DFT results

compound; case; theory; remark; base-10 logarithm of the rate constant (s⁻¹) at 300 °C, with the adsorbed state as the initial state; base-10 logarithm of the rate constant (s⁻¹) at 400 °C, with the adsorbed state as the initial state
α-cristobalite SiO2(101) with 4.9 single silanols per nm²; "reaction O-WF5* + H2O2 → O-WF4(OOH)* + HF (co-reactant's ligand exchange; following O-H* + WF6 → O-WF5* + HF; the grafted W is bonded to one O of the surface), 1.63 nm² cell"; transition-state theory on rev-vdW-DF2//r2SCAN+rVV10; "r2SCAN+rVV10 missed its lab check on barriers; a lower path may exist; the products lie above the transition state"; 3.5; 4.5